[HSEsol] Rb4H2O2BrCl [Pm]: mean atomic volume = 24.5 Å³/atom